Simulation summary

We ran r²SCAN on Be on Zr's site in HfZrO4 (space group Cmmm) and found that its nearest-neighbor Be-O distance (charge state +3) is 1.56 Å, its displacement of Be from the lattice site in charge state +3 is 1.31 Å, its nearest-neighbor Be-O distance (charge state +2) is 1.61 Å, its displacement of Be from the lattice site in charge state +2 is 0.94 Å, its nearest-neighbor Be-O distance (charge state -1) is 1.58 Å and its displacement of Be from the lattice site in charge state -1 is 1.07 Å.